{"compound": "2H-molybdenum diselenide", "space_group": "P63/mmc, No. 194", "system": "Se vacancy", "method": "hybrid DFT (HSE06)", "acceptor ionization energy (0/-1) [eV]": 0.83, "(0/-1) CTL below the CBM [eV]": 0.58}
{"compound": "Sr2GeO4 (strontium orthogermanate)", "space_group": "P21/c, No. 14", "system": "As substitutional on Ge", "method": "hybrid DFT (HSE06)", "(+1/-1) CTL above the VBM [eV]": 4.11, "(+1/-1) CTL below the CBM [eV]": 1.42}
{"compound": "Sn3TeSe8", "space_group": "R-3m, No. 166", "system": "Sn vacancy", "method": "hybrid DFT (HSE06)", "(+2/+1) CTL above the VBM [eV]": 0.26, "(+2/+1) CTL below the CBM [eV]": 0.05, "(+1/0) CTL above the VBM [eV]": 0.29, "donor ionization energy (+1/0) [eV]": 0.01}
{"compound": "Rb2Hg3S4", "space_group": "Ibam, No. 72", "system": "H in an interstitial position", "method": "r2SCAN+rVV10 with HSE06 band edges", "remark": "further charges may be stable", "(+1/-1) CTL above the VBM [eV]": 2.20, "(+1/-1) CTL below the CBM [eV]": 0.53}